Simulation summary

formula & symmetry & case & theory & remark & electron effective mass [m_0] \\
\hline
Hf$_3$N$_2$O$_3$ & Cmcm & uniaxially strained by +2.25% along [001] & r²SCAN & - & 0.91 \\
Hf$_2$ZrBa$_3$O$_9$ & P4/mmm & +3% [001] uniaxial strain, lateral dimensions fixed & DFT-LDA & - & 0.49 \\
PbRbI$_2$Br & Pmmm & P = 8 GPa & PBE+D3(BJ) & - & 0.21 \\
Mg$_2$LiNaF$_6$ & Amm2 & P = 10 GPa & GGA-PBEsol & - & 0.58 \\
SnSSe & - & sheet, biaxial in-plane strain ε = +1.6% & GGA-PBEsol & - & 0.34 \\
thortveitite-type V$_2$Zn$_2$O$_7$ & - & +2% (010) biaxial strain & PBE+U & - & 1.33 \\
GaInCu$_2$O$_4$ & C2/m & P = 7.5 GPa & DFT-LDA & - & 0.46 \\
GeTeO$_4$ & Cmmm & P = 5 GPa & GGA-PBE & - & 0.88 \\
CrMoLi$_4$O$_8$ & Amm2 & uniaxially strained by -0.8% along [010] & GGA-PBEsol & doubtful & 5.33 \\
ordered Hf$_{0.75}$Zr$_{0.25}$O$_2$ & I$\bar{4}$2m & +1% (001) biaxial strain & GGA-PBE & - & 0.85 \\
PtSn$_3$S$_6$Se$_2$ & Cm & P = 3 GPa & PBE+D3(BJ) & - & 0.40 \\
defect chalcopyrite Ga$_2$ZnS$_4$ & I$\bar{4}$ & - & GLLB-SC & - & 0.25 \\
ScInO3 & Cm & - & r²SCAN & - & 0.35 \\
CsTlIBr & P4/mmm & - & DFT-LDA & - & 0.40 \\
GeSi3O8 & P3 & -0.8% uniaxial strain along [0001] & GGA-PBEsol & - & 0.63 \\
Sr2F3Cl & R3m & - & GGA-PBE & - & 0.50 \\